First-principles data

Sc-Co-Al-Sn compound Sc₃CoAl₃Sn₂ in P6̄2m, No. 189, (101̄0)-oriented surface, film thickness 12.0 Å by DFT-r2SCAN → mean distance to the closest neighbouring atom 2.628 Å, film thickness t from the outermost nuclear positions 10.43 Å, minimum interatomic distance 2.510 Å
CsPbAs in R3m, (010) surface, 10.9 Å film by DFT-HSE06 → mean distance to the closest neighbouring atom 3.001 Å, film thickness t from the outermost nuclear positions 10.18 Å, minimum interatomic distance 2.616 Å
In₃GaAl₂N₆ (indium gallium aluminum nitride) in C2, No. 5, (100)-oriented surface, film thickness 14.9 Å by DFT-HSE06 → mean distance to the closest neighbouring atom 1.937 Å, film thickness t from the outermost nuclear positions 13.44 Å, minimum interatomic distance 1.792 Å
Y3PS2 in P-3m1, (11-20) surface, 7.8 Å film by DFT-r2SCAN → mean distance to the closest neighbouring atom 2.715 Å, film thickness t from the outermost nuclear positions 6.194 Å, minimum interatomic distance 2.661 Å
distorted perovskite SrHfS₃(100), film thickness 3.5 Å by DFT-HSE06 → mean distance to the closest neighbouring atom 2.530 Å, film thickness t from the outermost nuclear positions 2.307 Å, minimum interatomic distance 2.393 Å
CaScSe₂ (calcium scandium selenide) in R3̄m, No. 166, (112̄0)-oriented surface, film thickness 5.9 Å by DFT-r2SCAN → mean distance to the closest neighbouring atom 2.717 Å, film thickness t from the outermost nuclear positions 4.097 Å, minimum interatomic distance 2.622 Å
Cu-In-Sn compound Cu₂InSn in Pmmn, No. 59, (100)-oriented surface, film thickness 4.1 Å by DFT-r2SCAN → mean distance to the closest neighbouring atom 2.587 Å, film thickness t from the outermost nuclear positions 2.247 Å, minimum interatomic distance 2.510 Å
Sc₃BC₃(110) in P4/mmm, No. 123, film thickness 9.3 Å by DFT-r2SCAN → mean distance to the closest neighbouring atom 1.873 Å, film thickness t from the outermost nuclear positions 7.240 Å, minimum interatomic distance 1.451 Å
Mn-Fe-Ni compound MnFe₄Ni₅ in P4/m, No. 83, (110)-oriented surface, film thickness 11.7 Å by DFT-r2SCAN → mean distance to the closest neighbouring atom 2.445 Å, film thickness t from the outermost nuclear positions 11.21 Å, minimum interatomic distance 2.394 Å
ordered TaW₀.₈Mo₀.₂(110) in P4/mmm, No. 123, film thickness 9.1 Å by DFT-r2SCAN → mean distance to the closest neighbouring atom 2.739 Å, film thickness t from the outermost nuclear positions 6.795 Å, minimum interatomic distance 2.726 Å
IrCoGe₂ (iridium cobalt germanide) in Fm3̄m, No. 225, (110)-oriented surface, film thickness 4.2 Å by DFT-r2SCAN → mean distance to the closest neighbouring atom 2.553 Å, film thickness t from the outermost nuclear positions 2.304 Å, minimum interatomic distance 2.550 Å
CsNaSb (cesium sodium antimonide) in I4/mmm, No. 139, (100)-oriented surface, film thickness 10.9 Å by DFT-r2SCAN → mean distance to the closest neighbouring atom 3.286 Å, film thickness t from the outermost nuclear positions 9.710 Å, minimum interatomic distance 2.855 Å
GaAl₃P₃As(112̄0) in P3m1, No. 156, film thickness 7.8 Å by DFT-HSE06 → mean distance to the closest neighbouring atom 2.338 Å, film thickness t from the outermost nuclear positions 6.521 Å, minimum interatomic distance 2.296 Å
VMoTaO₆ (vanadium molybdenum tantalum oxide) in P4̄2₁m, No. 113, (100)-oriented surface, film thickness 9.5 Å by DFT-r2SCAN → mean distance to the closest neighbouring atom 1.889 Å, film thickness t from the outermost nuclear positions 9.760 Å, minimum interatomic distance 1.790 Å
WSTe(001) in F4̄3m, No. 216, film thickness 10.2 Å by DFT-r2SCAN → mean distance to the closest neighbouring atom 2.494 Å, film thickness t from the outermost nuclear positions 8.832 Å, minimum interatomic distance 2.296 Å
Y₃Pt₂PdIn₂Sn(010) in Amm2, No. 38, film thickness 19.9 Å by DFT-r2SCAN → mean distance to the closest neighbouring atom 2.837 Å, film thickness t from the outermost nuclear positions 18.26 Å, minimum interatomic distance 2.724 Å
ordered Ga₀.₅Al₀.₅P(112̄0) in R3̄m, No. 166, film thickness 9.6 Å by DFT-HSE06 → mean distance to the closest neighbouring atom 2.277 Å, film thickness t from the outermost nuclear positions 8.088 Å, minimum interatomic distance 2.180 Å
BiAlTe3 in P21/m, (010) surface, 8.3 Å film by DFT-PBEsol → mean distance to the closest neighbouring atom 2.732 Å, film thickness t from the outermost nuclear positions 6.999 Å, minimum interatomic distance 2.591 Å
AgZnVO₄ (silver zinc vanadium oxide) in I4̄, No. 82, (100)-oriented surface, film thickness 5.1 Å by DFT-HSE06 → mean distance to the closest neighbouring atom 1.790 Å, film thickness t from the outermost nuclear positions 4.838 Å, minimum interatomic distance 1.629 Å
Mg4ScSe5 in I4/mmm, (100) surface, 7.7 Å film by DFT-r2SCAN → mean distance to the closest neighbouring atom 2.606 Å, film thickness t from the outermost nuclear positions 6.161 Å, minimum interatomic distance 2.560 Å
MgTiO₃ (magnesium titanium oxide) in P1̄, No. 2, (100)-oriented surface, film thickness 10.0 Å by DFT-HSE06 → mean distance to the closest neighbouring atom 1.827 Å, film thickness t from the outermost nuclear positions 8.634 Å, minimum interatomic distance 1.738 Å
low cristobalite (SiO₂), (001)-oriented surface, film thickness 10.6 Å by DFT-HSE06 → mean distance to the closest neighbouring atom 1.583 Å, film thickness t from the outermost nuclear positions 9.757 Å, minimum interatomic distance 1.509 Å
MgCu₂SiSe₃Te(010) in Cm, No. 8, film thickness 4.1 Å by DFT-HSE06 → mean distance to the closest neighbouring atom 2.400 Å, film thickness t from the outermost nuclear positions 3.652 Å, minimum interatomic distance 2.335 Å
GaAl₄N₂As₃(112̄0) in R3m, No. 160, film thickness 5.5 Å by DFT-r2SCAN → mean distance to the closest neighbouring atom 2.132 Å, film thickness t from the outermost nuclear positions 4.642 Å, minimum interatomic distance 1.804 Å